| formula | symmetry | case | method | remark | result |
|---|---|---|---|---|---|
| nickel monosilicide | Pnma, orthorhombic | freestanding 1.11-nm-thick (001)-oriented thin film, 16 atomic layers, Si termination top and bottom, bulk-truncated d12(Si–Ni) = 0.59 Å, ordered H adatoms (5.9 nm⁻²) on the top face only | PBEsol on rescaled r²SCAN geometries | this method missed its lab check on elements' work functions | mean work function φ (upper and lower surfaces) 4.64 eV |
| F-covered ZrN(100) at a coverage of 1.2 F atoms/nm², starting from the clean surface | - | 0.84 nm² surface cell | RPBE//r²SCAN+rVV10 | - | electronic work function 2.88 eV; shift in work function (ΔΦ) caused by the surface modification 0.76 eV |
| titanium | P6₃/mmc, hexagonal | freestanding 1.39-nm-thick (0001)-oriented thin film, 6-atomic-layer-thick film | RPBE on rescaled r²SCAN geometries | this method missed its lab check on elements' work functions | workfunction ϕ 3.99 eV |
| atomic C adlayer on Al-terminated Ni₂Al₃(101̄1) | - | surface cell area 1.21 nm² | rev-vdW-DF2 | the surface itself rearranges | work function Φ at 9.9 nm⁻² 4.32 eV; Δq_Bader per adsorbate (mean, negative for electron gain) at 9.9 nm⁻² -2.52 e; work function Φ at 12.4 nm⁻² 4.90 eV; Δq_Bader per adsorbate (mean, negative for electron gain) at 12.4 nm⁻² -2.37 e |
| bare Rh(100) following fluorine adsorption, 10.5 × 10¹⁴ cm⁻² F added | - | 1.15 nm² surface cell | rev-vdW-DF2//r²SCAN+rVV10 | r2SCAN+rVV10 missed its lab check on level shifts | electronic work function 7.18 eV; shift in work function (ΔΦ) caused by the surface modification 1.80 eV |
| niobium metal | Im3̄m, cubic | freestanding 0.7-nm-thick (110)-oriented thin film, slab of 3 atomic layers, ordered O adlayer (6.4 atoms/nm²) on the top surface | RPBE on rescaled r²SCAN geometries | this method missed its lab check on elements' work functions | mean work function φ (upper and lower surfaces) 4.51 eV |
| Co | P63/mmc | free-standing 1.19 nm diameter [10-10] nanowire, 46 atoms per repeat | r²SCAN on rescaled PBEsol geometries | this method missed its lab check on elements' work functions | workfunction ϕ 4.40 eV |
| cobalt monosilicide | P2₁3, cubic | freestanding 1.77-nm-thick (111)-oriented thin film, asymmetric slab of 28 atomic layers, Co-terminated top surface cut 0.71 Å above the next Si layer | PBEsol on rescaled r²SCAN geometries | this method missed its lab check on elements' work functions | mean work function φ (upper and lower surfaces) 4.91 eV |
| OH/Ir(100) | - | surface cell area 1.19 nm² | rev-vdW-DF2 | - | work function Φ at 0.8 nm⁻² 5.65 eV; Δq_Bader per adsorbate (mean, negative for electron gain) at 0.8 nm⁻² -0.40 e; work function Φ at 5.0 nm⁻² 4.91 eV; Δq_Bader per adsorbate (mean, negative for electron gain) at 5.0 nm⁻² -0.42 e; work function Φ at 6.7 nm⁻² 4.62 eV; Δq_Bader per adsorbate (mean, negative for electron gain) at 6.7 nm⁻² -0.42 e |
| NbSi2 | P6222 | free-standing 1.32 nm thick (0001) film, 6 atomic layers | PBEsol on rescaled r²SCAN geometries | this method missed its lab check on elements' work functions | workfunction ϕ 4.10 eV |
| overlayer of O adatoms on the Al/Cu-terminated θ-phase CuAl₂(101) surface | - | surface cell area 1.41 nm² | rev-vdW-DF2 | the surface itself rearranges; may be far too high, as forms that rebuild the surface were set aside; the thin slab's top layer has slid | work function Φ at 13.5 nm⁻² 4.79 eV; Δq_Bader per adsorbate (mean, negative for electron gain) at 13.5 nm⁻² -1.66 e |
| HfAl₃ | I4/mmm, tetragonal | freestanding 1.41-nm-thick (112)-oriented thin film, D022-type, 6 atomic planes | r2SCAN meta-GGA | this method missed its lab check on elements' work functions | workfunction ϕ 3.99 eV |
| bare Au(111) following oxygen adsorption, 4.6 × 10¹⁴ cm⁻² O added | - | 0.87 nm² surface cell | RPBE//r²SCAN+rVV10 | a rebuilt layer, which a real surface needn't reach; r2SCAN+rVV10 missed its lab check on level shifts | electronic work function 5.51 eV; shift in work function (ΔΦ) caused by the surface modification 0.52 eV |
| ditantalum silicide | I4/mcm, tetragonal | freestanding 0.65-nm-diameter nanowire oriented along the [110] direction, 18-atom Ta₁₂Si₆ repeat unit | PBEsol on rescaled r²SCAN geometries | this method missed its lab check on elements' work functions | workfunction ϕ 3.94 eV |
| Al₃Pt₂ | P3̄m1, trigonal | freestanding 0.97-nm-diameter nanowire oriented along the [0001] direction, 24-atom Al₁₄Pt₁₀ repeat unit | RPBE on rescaled r²SCAN geometries | this method missed its lab check on elements' work functions | workfunction ϕ 4.48 eV |